Simulation summary

Formula, Symmetry, Method, Result
monoclinic In2Se2S, C2/m, HSE06, theoretical smallest direct gap 2.14 eV; theoretical band gap in the presence of spin-orbit coupling 1.98 eV
monoclinic YAgTeS, P21, HSE06, theoretical smallest direct gap 1.48 eV; theoretical band gap in the presence of spin-orbit coupling 1.38 eV; theoretical minimum direct band gap with spin-orbit coupling 1.41 eV
rhombohedral CsPaAs2, R-3m, r²SCAN+rVV10, theoretical smallest direct gap 1.35 eV; theoretical band gap in the presence of spin-orbit coupling 1.20 eV
monoclinic RbNaSrCl4, P21/m, HSE06, theoretical smallest direct gap 6.04 eV; theoretical band gap in the presence of spin-orbit coupling 6.04 eV